First-principles data

Bi₂S₂ICl (Pmm2, orthorhombic) / HSE06 / calculated direct band gap: 2.05 eV / calculated electronic band gap Eg with SOC included: 0.96 eV / calculated minimum direct band gap with spin-orbit coupling: 1.38 eV
CaSiTeO₆ (P3̄1c, trigonal) / HSE06 / calculated direct band gap: 5.64 eV / calculated electronic band gap Eg with SOC included: 5.51 eV / calculated minimum direct band gap with spin-orbit coupling: 5.64 eV